YSiHBrF3 (P2/m, #10) / r2SCAN / formation enthalpy -2.65 eV/atom
Gd2CuTiO6 (P21/c, #14) / r2SCAN+U / min. optical phonon freq. (Γ point) 30 cm^-1